Simulation summary

In experiments on TiB2 (P6/mmm), the formation enthalpy is -324.1 kJ/mol, or -1.12 eV/atom (hexagonal). With DFT (r2SCAN), we obtain for AlB2-type titanium diboride a formation energy per atom of -1.11 eV per atom.
Calculations on In2HfC (P63/mmc) with DFT (PBEsol) yield a formation energy per atom of 0.74 eV per atom.
With DFT (r2SCAN), we obtain for NaCu₂VSe₄ (#111) a formation energy per atom of -0.74 eV per atom.
With PET-OMat-S (machine-learned potential), we obtain for Ni₂Ru₂Al₅Si₃ (#42) a formation energy per atom of -0.42 eV per atom.
Calculations on NdMgPO (R-3m) with DFT (PBEsol) yield a formation energy per atom of -1.96 eV per atom.
Calculations on Ba₂Pd₄Sn₃Bi (#115) with DFT (LDA) yield a formation energy per atom of -0.74 eV per atom.
Calculations on MgCdHg₂Te₄ (#156) with PET-OMat-S (machine-learned potential) yield a formation energy per atom of -0.41 eV per atom.
With rev-vdW-DF2, we obtain for Ga₂B₂N₃P (#156) a formation energy per atom of -0.46 eV per atom.
Calculations on CsMg₃CdBi₃ (#25) with DFT (PBEsol) yield a formation energy per atom of -0.32 eV per atom.
Calculations on Sn₃ZnN₂ (#194) with DFT (PBEsol) yield a formation energy per atom of 0.32 eV per atom.
Calculations on In₄AlAs₅ (#8) with WC (remark: doubtful: it includes the strain energy of another functional's geometry) yield a formation energy per atom of -0.26 eV per atom.
With PET-OMat-S (machine-learned potential), we obtain for Lu₄ScGa₅ (#123) a formation energy per atom of -0.54 eV per atom.
Calculations on PdPtOCl₂ (#15) with DFT (PBEsol) yield a formation energy per atom of -0.38 eV per atom.
Calculations on Y₂MoCo₂ (#71) with PET-OMat-S (machine-learned potential) yield a formation energy per atom of -0.12 eV per atom.
Calculations on La2NiIn4Ge2 (I4/mmm) with vdW-DF-cx (remark: doubtful: it includes the strain energy of another functional's geometry) yield a formation energy per atom of -0.46 eV per atom.
Calculations on Pt₆Cu₂Zn (#69) with DFT (PBEsol) yield a formation energy per atom of -0.19 eV per atom.
With SCAN, we obtain for Hf3Cu4SiGe (P-6) (remark: doubtful: it includes the strain energy of another functional's geometry) a formation energy per atom of -0.51 eV per atom.
Calculations on BaMoSe₃ (#221) with DFT (r2SCAN) yield a formation energy per atom of -1.02 eV per atom.
With DFT (LDA), we obtain for W₂Zr₃N₅ (#187) (remark: doubtful: it includes the strain energy of another functional's geometry) a formation energy per atom of -1.60 eV per atom.
Calculations on Mn₂AlPt (#123) with OFR2 (remark: not the ground state) yield a formation energy per atom of -0.45 eV per atom.
Calculations on Mg4RuCu3 (P4/mmm) with DFT (PBEsol) yield a formation energy per atom of 0.02 eV per atom.
Calculations on TaNbTi4Mo2 (P-4m2) with OFR2 (remark: doubtful: it includes the strain energy of another functional's geometry) yield a formation energy per atom of -0.01 eV per atom.
Calculations on TaZn3 (P-6m2) with hybrid DFT (HSE06) yield a formation energy per atom of 0.04 eV per atom.
With revTPSS, we obtain for Co₂Ni₃ (#139) a formation energy per atom of -0.01 eV per atom.
With hybrid DFT (HSE06), we obtain for H₄MnP₃NS₆ (#146) a formation energy per atom of -0.41 eV per atom.
With PET-OMat-S (machine-learned potential), we obtain for ZrTi₃V₈N₄ (#107) a formation energy per atom of -0.88 eV per atom.
With DFT (r2SCAN), we obtain for InGa₃P₂As₂ (#156) a formation energy per atom of -0.43 eV per atom.
With DFT (LDA), we obtain for InAl₅As₃Sb₃ (#156) a formation energy per atom of -0.24 eV per atom.
Calculations on Rh4Co6NiRu (P-1) with DFT (r2SCAN) (remark: doubtful) yield a formation energy per atom of 0.05 eV per atom.
With DFT (r2SCAN), we obtain for Rb₃NaS₂ (#115) a formation energy per atom of -1.16 eV per atom.
Calculations on Ag₂Cu₄Ir (#44) with SOGGA yield a formation energy per atom of 0.20 eV per atom.
With hybrid DFT (HSE06), we obtain for Ni₂VTaO₆ (#146) a formation energy per atom of -2.32 eV per atom.